## Ta2CoSi2 (C2/m)
DFT-LDA results
density of states within about 0.4 eV of the Fermi energy: 0.521 states/eV per atom

## V8GaC4 (P-1), neutral V vacancy (site 1 of 4), 26-atom cell
r2SCAN meta-GGA results
density of states within about 0.4 eV of the Fermi energy: 0.678 states/eV per atom

## Sc5As4Se (No. 87), neutral Sc self-interstitial (Sc_i), 30-atom host supercell
r2SCAN meta-GGA results
density of states within about 0.4 eV of the Fermi energy: 0.429 states/eV per atom

## FePt3Ni8 (No. 10)
HSE06 hybrid DFT results
density of states within about 0.4 eV of the Fermi energy: 0.323 states/eV per atom
spin polarization near the Fermi level: -45.52 %
largest atomic spin magnetic moment: 3.567 Bohr magnetons

## Ta2WMoP4 (No. 187), Nb atom occupying a Ta lattice site (NbTa), 1/8 substitution
DFT-LDA results
density of states within about 0.4 eV of the Fermi energy: 0.427 states/eV per atom

## RuPt2CuAl8 (No. 89), Co atom occupying a Pt lattice site (CoPt) (next to 8 Al and 2 Cu), 1/8 substitution
HSE06 hybrid DFT results
remark: doubtful: the cells may differ in a second way, such as a distortion that only some of them made, so their differences needn't come from the stated change
density of states within about 0.4 eV of the Fermi energy: 0.302 states/eV per atom

## MoCS (No. 36)
r2SCAN meta-GGA results
density of states within about 0.4 eV of the Fermi energy: 0.208 states/eV per atom

## Zr4NbN4 (No. 87), neutral Zr on the Nb site (ZrNb), 36-atom host supercell
DFT (PBEsol) results
density of states within about 0.4 eV of the Fermi energy: 0.365 states/eV per atom